Within PBEsol (partly with r²SCAN force constants) + T-matrix and Boltzmann transport, Fe incorporated on the In sublattice (Fe_In) in c-In2O3 (S6-symmetric In site, charge +2, 3 unpaired electrons, no free-carrier scattering, 1e20 defects/cm³) (remark: the same calculation in r2SCAN missed its lab check on dopants that give free carriers; the defect's scattering is probably a little low; leaves out scattering by the defect's spin or reorientation; the change in the bonds probably reaches beyond the atoms calculated) is found to have a phonon thermal conductivity at 300 K with mean free paths limited to 20 nm by boundary scattering of 3.23 W m-1 K-1, a phonon thermal conductivity at 300 K with mean free paths limited to 100 nm by boundary scattering of 5.30 W m-1 K-1 and a phonon thermal conductivity at 300 K with mean free paths limited to 1000 nm by boundary scattering of 8.92 W m-1 K-1.